Calculated properties

amorphous Si3N4 surface with 4.3 NH2 nm⁻² and 4.3 NH nm⁻², trihydrido(trimethylamine)aluminium adsorbed, 1.16 nm² cell, gas at 10 Pa | transition-state theory on r²SCAN+rVV10 (remark: not checked against measurements; one patch of a glass that a learned potential made; the slab has a lower form) | log10 of the equilibrium fractional coverage by the intact molecule at 250 °C, ignoring reactions: -3.7
bare TiN(100), ZrCl4 adsorbed, 1.16 nm² cell, gas at 10 Pa | transition-state theory on rev-vdW-DF2//r²SCAN+rVV10 (remark: not checked against measurements) | log10 of the equilibrium fractional coverage by the intact molecule at 250 °C, ignoring reactions: 0.0
native oxide of molybdenum, modeled as amorphous MoO3 with 4.1 OH per nm², MoO2Cl2 adsorbed on a full inhibitor layer of butanethiol (bound by BuSH + OH* → C4H9S* + H2O; 4.1 per nm²), less one molecule per cell,, 1.46 nm² cell, gas at 10 Pa | transition-state theory on optB88-vdW//r²SCAN+rVV10 (remark: not checked against measurements; one patch of a glass that a learned potential made; with estimated vibrations) | log10 of the equilibrium fractional coverage by the intact molecule at 400 °C, ignoring reactions: -5.5
bare Ru(0001) slab, methoxytrimethylsilane adsorbed, 1.01 nm² cell, gas at 10 Pa | transition-state theory on optB88-vdW//r²SCAN+rVV10 (remark: not checked against measurements) | log10 of the equilibrium fractional coverage by the intact molecule at 250 °C, ignoring reactions: -6.3
methylated amorphous SiO2 (a model of SiOCH), with 2.8 Si-CH3 and 1.4 OH per nm², FC6H4NH2 adsorbed, 1.45 nm² cell, gas at 10 Pa | transition-state theory on optB88-vdW//r²SCAN+rVV10 (remark: not checked against measurements; one patch of a glass that a learned potential made; the slab may have a lower form) | log10 of the equilibrium fractional coverage by the intact molecule at 250 °C, ignoring reactions: -3.4
bare Mo(110) slab, bis(cyclopentadienyl)dihydridomolybdenum adsorbed on a full inhibitor layer of butanethiol (bound by BuSH → C4H9S* + ½ H2; 5.9 per nm²), 1.54 nm² cell, gas at 10 Pa | transition-state theory on optB88-vdW//r²SCAN+rVV10 (remark: not checked against measurements; with estimated vibrations) | log10 of the equilibrium fractional coverage by the intact molecule at 250 °C, ignoring reactions: -8.9
hydroxylated m-ZrO2(-111) surface (4.5 bridging OH/nm²), tetrakis(dimethylamido)hafnium adsorbed on a full inhibitor layer of bis(dimethylamino)dimethylsilane (bound by SiMe2(NMe2)2 + H* → SiC4H12N* + C2H7N; 2.3 per nm²), 1.33 nm² cell, gas at 10 Pa | transition-state theory on ωB97M-V//r²SCAN+rVV10 (remark: not checked against measurements; the reference layer relaxed to a lower form; with estimated vibrations) | log10 of the equilibrium fractional coverage by the intact molecule at 250 °C, ignoring reactions: -9.7
amorphous-like RuO2 layer on Ru(0001) with 3.8 surface OH per nm² (modelling Ru's native oxide), butylphosphonic acid adsorbed, 1.57 nm² cell, gas at 10 Pa | transition-state theory on optB88-vdW//r²SCAN+rVV10 (remark: not checked against measurements; a lower, reacted state exists; its electronic state is in doubt; one patch of a glass that a learned potential made) | log10 of the equilibrium fractional coverage by the intact molecule at 250 °C, ignoring reactions: 0.0
amorphous Al2O3 with 7.2×10¹⁴ OH/cm², trimethylindium adsorbed, 1.11 nm² cell, gas at 10 Pa | transition-state theory on rev-vdW-DF2//r²SCAN+rVV10 (remark: not checked against measurements; includes a surface proton's move; one patch of a glass that a learned potential made; the slab has a lower form) | log10 of the equilibrium fractional coverage by the intact molecule at 250 °C, ignoring reactions: -5.0
bare Cu(111) slab, HfCl4 adsorbed on a full inhibitor layer of 1,2,4-triazole (bound by triazole → C2H2N3* + ½ H2; 5.4 per nm²), less one molecule per cell,, 1.48 nm² cell, gas at 10 Pa | transition-state theory on optB88-vdW//r²SCAN+rVV10 (remark: not checked against measurements; the inhibitors move aside, over an unknown barrier; with estimated vibrations) | log10 of the equilibrium fractional coverage by the intact molecule at 250 °C, ignoring reactions: 0.0
amorphous HfO2 with 6.7 OH per nm², tetrakis(tert-butoxo)hafnium adsorbed on a full inhibitor layer of acetic acid (bound by AcOH + OH* → C2H3O2* + H2O; 6.7 per nm²), 1.19 nm² cell, gas at 10 Pa | transition-state theory on r²SCAN+rVV10 (remark: not checked against measurements; crowded by its periodic images; one patch of a glass that a learned potential made; with estimated vibrations) | log10 of the equilibrium fractional coverage by the intact molecule at 250 °C, ignoring reactions: -8.8
clean TiSi2(001) with the C54 structure, MoO2Cl2 adsorbed on a full inhibitor layer of acetylacetone (enol) (bound by Hacac → C5H7O2* + H*; 2.6 per nm²), 1.57 nm² cell, gas at 10 Pa | transition-state theory on rev-vdW-DF2//r²SCAN+rVV10 (remark: not checked against measurements; the adsorbed precursor is ionized, so this holds only at about one per cell; the slab has a lower form; with estimated vibrations) | log10 of the equilibrium fractional coverage by the intact molecule at 400 °C, ignoring reactions: -6.8
bare W(110) slab, tetrakis(tert-butoxo)hafnium adsorbed, 1.48 nm² cell, gas at 10 Pa | transition-state theory on rev-vdW-DF2//r²SCAN+rVV10 (remark: this method missed its lab check on desorption) | log10 of the equilibrium fractional coverage by the intact molecule at 250 °C, ignoring reactions: 0.0
H–Si(110) (every top-layer Si singly H-terminated), SiH4 adsorbed, 1.25 nm² cell, gas at 10 Pa | transition-state theory on r²SCAN+rVV10 (remark: not checked against measurements) | log10 of the equilibrium fractional coverage by the intact molecule at 250 °C, ignoring reactions: -8.5
amorphous Ta2O5 with 4.7×10¹⁴ OH/cm², tetrakis(dimethylamido)hafnium adsorbed on a full inhibitor layer of butylphosphonic acid (bound by BuPO3H2 + OH* → PC4H10O3* + H2O; 4.7 per nm²), 1.27 nm² cell, gas at 10 Pa | transition-state theory on HSE06-D3(BJ)//r²SCAN+rVV10 (remark: not checked against measurements; one patch of a glass that a learned potential made; the slab has a lower form; with estimated vibrations) | log10 of the equilibrium fractional coverage by the intact molecule at 250 °C, ignoring reactions: -9.2
amorphous TiO2 with 4.1×10¹⁴ OH/cm², tetrakis(dimethylamido)hafnium adsorbed on a full inhibitor layer of butanethiol (bound by BuSH + OH* → C4H9S* + H2O; 2.7 per nm²), 1.46 nm² cell, gas at 10 Pa | transition-state theory on r²SCAN+rVV10 (remark: not checked against measurements; one patch of a glass that a learned potential made; with estimated vibrations) | log10 of the equilibrium fractional coverage by the intact molecule at 250 °C, ignoring reactions: -1.2